First-principles data

The band of the O-H stretch of OH bonded to Si (the lower in wavenumber of 2 such; one mode per cell) at the reacting site after the step O-SiMe3* + Si2Cl6 → O-Si(SiCl3)Cl2* + SiMe3Cl (earlier: SiMe3(NMe2) binds at O-H and loses NMe2 as HNMe2; SiCl3 = trichlorosilyl) on low-cristobalite SiO2(101) (single-silanol coverage: 4.9 nm⁻²) (supercell cross-section 1.6 nm²) was studied in r2SCAN+rVV10 (remark: the product may have lower forms), where its mean length of the stretching bonds equals 0.963 Å and its Cartesian force constant between the bond's two atoms (along the bond) equals 49.2 eV/Å².